First-principles data

- heidornite (Na$_{2}$Ca$_{3}$B$_{5}$O$_{18}$S$_{2}$H$_{2}$Cl): r²SCAN √⟨u²⟩ per Cartesian component for Na at 0 K 0.073 Å, √⟨u²⟩ per Cartesian component for Ca at 0 K 0.050 Å, √⟨u²⟩ per Cartesian component for H at 0 K 0.139 Å, √⟨u²⟩ per Cartesian component for B at 0 K 0.052 Å, √⟨u²⟩ per Cartesian component for S at 0 K 0.043 Å, √⟨u²⟩ per Cartesian component for Cl at 0 K 0.061 Å